rhombohedral NbBSe (space group No. 166)
functional: rVV10
remark: without LO-TO splitting
highest zone-center phonon frequency: 624 cm-1

Al5N2As3 (space group Imm2)
functional: PET-OMat-S (machine-learned potential)
remark: without LO-TO splitting
highest zone-center phonon frequency: 669 cm-1

orthorhombic ordered In0.75Al0.25As0.75Sb0.25 (space group No. 25), at 0.5 GPa
functional: CHGNet 0.3.0 (machine-learned potential)
remark: without LO-TO splitting
highest zone-center phonon frequency: 237 cm-1

orthorhombic Pt2B (space group No. 58)
functional: hybrid DFT (HSE06)
remark: without LO-TO splitting
highest zone-center phonon frequency: 600 cm-1

orthorhombic WYO4 (space group No. 65)
functional: DFT-PBEsol
remark: without LO-TO splitting
highest zone-center phonon frequency: 795 cm-1

BaCaCdAs2 (space group Cmc21)
functional: DFT (r2SCAN)
remark: without LO-TO splitting
highest zone-center phonon frequency: 233 cm-1

mohite (dicopper tin trisulfide)
functional: DFT (r2SCAN)
remark: without LO-TO splitting
highest zone-center phonon frequency: 355 cm-1

CuCrSe2 (space group R3m), at 15 GPa
functional: DFT (r2SCAN)
remark: without LO-TO splitting
highest zone-center phonon frequency: 342 cm-1

Pt3Se4TeS (space group Cm)
functional: rVV10
remark: without LO-TO splitting
highest zone-center phonon frequency: 258 cm-1

rhombohedral RhNa2CsCl6 (space group No. 148), at 2 GPa
functional: DFT (r2SCAN)
remark: without LO-TO splitting
highest zone-center phonon frequency: 324 cm-1

monoclinic CaSrBaB2O6 (space group No. 8)
functional: r²SCAN+D3(BJ)
remark: without LO-TO splitting
highest zone-center phonon frequency: 1258 cm-1

TaO2 (space group P-3m1)
functional: HSE06+D3(BJ)
remark: without LO-TO splitting
highest zone-center phonon frequency: 636 cm-1

rhombohedral ordered PbGeS0.5Te1.5 (space group No. 160)
functional: DFT (r2SCAN)
remark: without LO-TO splitting
highest zone-center phonon frequency: 204 cm-1

rhombohedral AgLi4Br5 (space group No. 160)
functional: vdW-DF-cx
remark: without LO-TO splitting
highest zone-center phonon frequency: 376 cm-1

hexagonal Ta2GeC (space group No. 194)
functional: hybrid DFT (HSE06)
remark: without LO-TO splitting
highest zone-center phonon frequency: 662 cm-1

orthorhombic PdNb2 (space group No. 69), +1% biaxial strain in the (100) plane
functional: HSE12s
remark: doubtful: differences from other cells or methods may come from unequal k-meshes, smearings or other settings; without LO-TO splitting
highest zone-center phonon frequency: 234 cm-1

rhombohedral Sc2ZnO (space group No. 160)
functional: hybrid DFT (HSE06)
remark: without LO-TO splitting
highest zone-center phonon frequency: 414 cm-1

Li2ZnSnSe2Te2 (space group C2)
functional: DFT (r2SCAN)
remark: without LO-TO splitting
highest zone-center phonon frequency: 351 cm-1

trigonal VSn2S3Se3 (space group No. 156), at 1 GPa
functional: r²SCAN+rVV10
remark: without LO-TO splitting
highest zone-center phonon frequency: 353 cm-1

orthorhombic MoHf3C4 (space group No. 65)
functional: DFT-PBEsol
remark: without LO-TO splitting
highest zone-center phonon frequency: 717 cm-1

orthorhombic Tl2Ba2O5 (space group No. 46), +2.4% biaxial strain in the (001) plane
functional: PET-MAD-S 1.6 (machine-learned potential)
remark: without LO-TO splitting
highest zone-center phonon frequency: 604 cm-1

monoclinic YNa2AsO4 (space group No. 10)
functional: DFT (r2SCAN)
remark: without LO-TO splitting
highest zone-center phonon frequency: 517 cm-1

Nb3Rh (space group Pm-3n), -2% biaxial strain in the (111) plane
functional: MACE-MPA-0 (machine-learned potential)
remark: without LO-TO splitting
highest zone-center phonon frequency: 267 cm-1

Ag2GeTe3 (space group Cmc21)
functional: PET-OMat-S (machine-learned potential)
remark: without LO-TO splitting
highest zone-center phonon frequency: 214 cm-1